First-principles data

The reaction O-Hf(C5H5)(NMe2)2* + H2O → O-Hf(C5H5)(NMe2)(OH)* + HNMe2 (co-reactant's ligand exchange; following O-H* + HfCp(NMe2)3 → O-Hf(C5H5)(NMe2)2* + HNMe2; the grafted Hf is bonded to two O and one OH of the surface) on hydroxylated monoclinic HfO2(001) with 7.6 bridging OH/nm² (1.06 nm² cell) was studied in HSE06-D3(BJ)//r2SCAN+rVV10 (remark: not checked against measurements), where its binding energy before reaction (negative if bound) equals -0.87 eV, its E_rxn (separated products vs. separated reactants) equals -0.38 eV, its reaction energy ΔE, separated reactants → separated products, at the most favorable site found equals -1.24 eV, its reaction energy from separated reactants to adsorbed products, before desorption equals -1.20 eV and its desorption energy E_des (gaseous product) equals 0.82 eV. The etch step (*Ge)(*Si)SiF2 + HF(g) → (*Si)SiF3 + *GeH (HF breaking the Si-Ge back bond; once the site has reacted with 1 HF) on Si0.5Ge0.5(100)-2×1 capped with one H per dimer atom (at a site where one Si atom starts bonded to F at 1.60, F at 1.60, Si at 2.35, Ge at 2.38 Å, 1.22 nm² cell) was studied in RPBE//r2SCAN+rVV10 (remark: not checked against measurements; one random arrangement of the alloy), where its initial-state adsorption energy E_ads (negative values indicate binding) equals 0.09 eV and its E(product) − E(separated reactants) equals -0.52 eV. Within ωB97M-V//r2SCAN+rVV10, the etch step (*Si)2(*SiF)SiF + HF(g) → (*Si)(*SiF)SiF2 + *SiH (HF breaking the Si-Si back bond) on (2×1)-reconstructed Si(100) carrying one F on every dimer atom (1.18 nm² cell) (remark: not checked against measurements) is found to have an initial-state adsorption energy E_ads (negative values indicate binding) of -0.41 eV and an E(product) − E(separated reactants) of -0.83 eV. Within r2SCAN+rVV10, the reaction O-SiMe2(NMe2)* + H → O-SiMe2* + HNMe2 (ligand's removal by a hydrogen atom; following O-H* + SiMe2(NMe2)2 → O-SiMe2(NMe2)* + HNMe2; the grafted Si is bonded to one O of the surface) on α-cristobalite SiO2(101) terminated by 4.9 non-geminal single silanol groups per nm² (1.63 nm² cell) (remark: not checked against measurements) is found to have a binding energy before reaction (negative if bound) of -0.10 eV and an E_rxn (separated products vs. separated reactants) of 0.36 eV.